Calculated properties

O on N's site with added H near the interface of Si3N4 on the polar faces of GaN, 3.9 Å deep in GaN, interface 1, Ga-face (0001) GaN/Si3N4 | DFT (r2SCAN) (remark: one site in one model; shallow levels aren't counted) | lowest-energy charge state with the Fermi level at the GaN valence band edge: 2 e | q (EF at GaN CBM): 0.00 e